Q: What does r²SCAN+rVV10 give for Ba6PSe2I3 [C2/m]?
A: The minimum Ba–P interatomic distance is 3.16 Å, the minimum Ba–Se interatomic distance is 3.25 Å and the minimum Ba–I interatomic distance is 3.55 Å.